Simulation summary

Compound & Space group & Case & Functional & Net spin on all the Al atoms [electrons] & Net spin on all the Ca atoms [electrons] & Net spin on all the O atoms [electrons] & Net spin on all the Zr atoms [electrons] \\
\hline
alpha-Al2O3 & R-3c & Ca on Al's site next to Zr on Al's site, charge -1, spin 1/2, about C3 symmetry & HSE06 & 0.02 & 0.05 & 0.26 & 0.67 \\